{"formula": "cubic dicalcium stannide", "case": "temperature: 300, doping: 20", "xc": "a constant relaxation time in r2SCAN with spin-orbit coupling", "S (n-type, 10²⁰ cm⁻³, 300 K, constant τ) [μV K⁻¹]": -118, "thermopower at 300 K for hole doping of 10²⁰ cm⁻³ within the constant scattering time approximation [μV K⁻¹]": 314}
{"formula": "BaAg2GeS4", "sg": "#121", "case": "temperature: 300, doping: 20", "xc": "a constant relaxation time in r2SCAN with spin-orbit coupling", "S (n-type, 10²⁰ cm⁻³, 300 K, constant τ) [μV K⁻¹]": -37, "thermopower at 300 K for hole doping of 10²⁰ cm⁻³ within the constant scattering time approximation [μV K⁻¹]": 78}
{"formula": "CaSrSi", "sg": "#62", "case": "temperature: 300, doping: 20", "xc": "a constant relaxation time in r2SCAN with spin-orbit coupling", "S (n-type, 10²⁰ cm⁻³, 300 K, constant τ) [μV K⁻¹]": -53, "thermopower at 300 K for hole doping of 10²⁰ cm⁻³ within the constant scattering time approximation [μV K⁻¹]": 192}
{"formula": "SnCaSr", "sg": "#216", "case": "temperature: 300, doping: 20", "xc": "a constant relaxation time in r2SCAN with spin-orbit coupling", "S (n-type, 10²⁰ cm⁻³, 300 K, constant τ) [μV K⁻¹]": -132, "thermopower at 300 K for hole doping of 10²⁰ cm⁻³ within the constant scattering time approximation [μV K⁻¹]": 323}
{"formula": "CaLiSb", "sg": "#62", "case": "temperature: 300, doping: 20", "xc": "a constant relaxation time in r2SCAN with spin-orbit coupling", "S (n-type, 10²⁰ cm⁻³, 300 K, constant τ) [μV K⁻¹]": -155, "thermopower at 300 K for hole doping of 10²⁰ cm⁻³ within the constant scattering time approximation [μV K⁻¹]": 62}
{"formula": "CsMgBi", "sg": "P4/nmm", "case": "temperature: 300, doping: 20", "xc": "a constant relaxation time in r2SCAN with spin-orbit coupling", "S (n-type, 10²⁰ cm⁻³, 300 K, constant τ) [μV K⁻¹]": -60, "thermopower at 300 K for hole doping of 10²⁰ cm⁻³ within the constant scattering time approximation [μV K⁻¹]": 64}
{"formula": "ZnGaSbTe", "sg": "P3m1", "case": "temperature: 300, doping: 20", "xc": "a constant relaxation time in r2SCAN with spin-orbit coupling", "S (n-type, 10²⁰ cm⁻³, 300 K, constant τ) [μV K⁻¹]": -54, "thermopower at 300 K for hole doping of 10²⁰ cm⁻³ within the constant scattering time approximation [μV K⁻¹]": 40}